Within vdW-DF-cx, TiTa$_{2}$Hf$_{2}$Se$_{10}$ in #156 is found to have a theoretical band gap of 0.0 eV.

Within DFT-PBE, Cu$_{4}$KS$_{3}$ in #123 is found to have a formation energy of -0.5 eV/atom.